DFT-LDA gives ordered Mg0.5Hg0.5Se in I-42d, no. 122 (uniaxial strain ε = +1% along [001]) a volume of 26.9 Å³/atom.

r2SCAN meta-GGA gives BaAlAgGe2 in I-4m2, no. 119 a volume of 22.7 Å³/atom.

HSE06 hybrid DFT gives HfPdGe in P-6m2, no. 187 a theoretical band gap of 0.00 eV.

rVV10 predicts that CoC2N2S2 in C2/m, no. 12 (remark: doubtful; without LO-TO splitting) has a top optical phonon of 2112 cm-1.